Computed values

| Crystal | Symmetry | Functional | Result |
|---|---|---|---|
| monoclinic CsLiPbSe2 | C2/m | r2SCAN+rVV10 | magnitude of CQ(Li) 0.044 MHz; highest NQR transition frequency for Li 0.025 MHz; Vzz(Pb) -24.7 ×10²¹ V/m²; Pb-site field-gradient asymmetry parameter 0.26 |
| orthorhombic calcium hydrogen difluoride | Fddd | r2SCAN | magnitude of CQ(H) 0.060 MHz; highest NQR transition frequency for H 0.045 MHz; Vzz(F) 10.6 ×10²¹ V/m²; F-site field-gradient asymmetry parameter 0.37 |